silicon grain-boundary diffusion along the CSL Σ5 (210)[001] symmetric tilt boundary in face-centred cubic aluminum; RPBE (remark: the same calculation in r2SCAN missed its lab check); migration barrier of the pair of substitutional Si and a vacancy on Al sites (along [001]): 0.45 eV; migration barrier of the pair of substitutional Si and a vacancy on Al sites (along [1-20]): 0.52 eV; migration barrier of the Si interstitial or interstitialcy (along [001]): 0.46 eV; migration barrier of the Si interstitial or interstitialcy (along [1-20]): 0.81 eV